Computed values

* Nb4 Rh1 in R-3m, (10-11) surface, film thickness 11.4 Å: HISS computed band gap 0.00 eV